First-principles data

RPBE-D3//r2SCAN+rVV10 run on AlMe3 adsorbed on AlN(0001), with OH on three in four of the top Al atoms and H2O on the rest, molecular adsorption, coverage 1.00 nm⁻² (remark: not checked against measurements; the slab has an unscreened polarization field; counts from the monomer, though the vapour can be largely dimers; the surface is metastable, as it has a lower form) finished: adsorption energy (negative if bound) = -1.01 eV
RPBE run on Ti-terminated rock-salt TiN(111)/fcc Al(111) interface, bottom-to-top order, ≤3% strain, close-packed directions aligned (remark: the same calculation in r2SCAN missed its lab check; an idealized interface) finished: work of adhesion (between the lower TiN and the upper Al) = 3.65 J/m²
HSE06 ΔSCF on r2SCAN geometries run on InGaZnO₄ in the amorphous phase, O atom (neighbours Ga at 1.87 Å (which has 4 O), Zn at 1.93 Å (4 O), In at 2.08 Å (5 O); 2.76 Å from the defect) at an O vacancy (charge +2; the missing O was bonded to 2 In and 1 Zn; nearest metals Zn at 2.0 Å, In at 2.1 Å, In at 2.3 Å, Zn at 2.7 Å and Zn at 3.1 Å) (remark: not checked against measurements; a learned potential made the glass; without the cell's charged background, about 0.2 eV higher per unit of positive charge) finished: core-level O 1s binding-energy shift (relative to its element's mean in the defect-free film) = 0.40 eV
r²SCAN run on Ga₂O₃ in the amorphous phase, O atom (bonded to 3 Ga; 3.39 Å from the defect) at interstitial H (charge +1; as a hydroxyl; nearest metals Ga at 2.4 Å, Ga at 2.5 Å, Ga at 2.6 Å, Ga at 2.7 Å and Ga at 3.2 Å) (remark: such values missed their lab check; a learned potential made the glass) finished: quadrupole coupling C_Q of ¹⁷O = 4.51 MHz, field-gradient asymmetry η = 0.22
CCSD(T)//ωB97X-D3(BJ) run on gas-phase DEA reaction LuBr₂ + e⁻ → LuBr + Br⁻ (remark: not checked against measurements) finished: thermochemical threshold energy at 0 K = 0.46 eV
r²SCAN run on Te-alloyed polar Pca2₁ ZrO₂ with Te on 3.12% of cation sites, cell and ions relaxed to zero stress, single Zr₃₁TeO₆₄ SQS cell (remark: not checked against measurements) finished: Hill bulk modulus = 201 GPa, Hill shear modulus = 104 GPa
optB88-vdW//r2SCAN+rVV10 run on Cu₂O(100) with 5.6 bridging OH/nm² (model of native copper oxide), reaction O-H* + Hf(OtBu)4 → O-Hf(OtBu)3* + tBuOH (Hf(OtBu)4 = tetrakis(tert-butoxo)hafnium), surface cell area 1.43 nm² (remark: r2SCAN+rVV10 missed its lab check on barriers; crowded by its periodic images; includes a rearrangement of the surface) finished: activation barrier (from the adsorbed state) = 0.37 eV
r2SCAN+rVV10 run on tetragonal (P42/nmc) HfO2 with Ce on 6.25% of the cation sites, clamped to the polar phase's (111) plane at -3% biaxial strain, in its own lowest orientation, one quasi-random Hf30Ce2O64 cell (remark: this method missed its lab check; the tetragonal cell is distorted, and is tetragonal only on average) finished: energy relative to the polar Pca21 film = -27.5 meV per formula unit